Calculations on Hf<sub>2</sub>AuB<sub>3</sub> (Cmcm) with r2SCAN yield a bulk modulus B of 225 GPa.